Computed values

When Ti substituting for W at the (211) twin boundary in C11b WSi2 (substituting on the most compressed W site, one solute atom per 0.85 nm²) is calculated with r2SCAN (remark: not checked against measurements), the solute segregation energy, referenced to a substitutional site in bulk WSi2 (negative values favour segregation) is -0.02 eV.